Formula  Space group  System  Method  Work function φ (of the face with Sn) [eV]
Cu  No. 225  brittle cleavage along a (110) sheet of Sn solutes occupying Cu lattice sites, Γ_Sn = 2.77 nm⁻² (1 per 4 primitive 2D cells), cell charge q = 0, cut between atomic planes spaced by 1.26 Å, post-cleavage state with Sn on the geometry-optimized surface  r2SCAN  4.37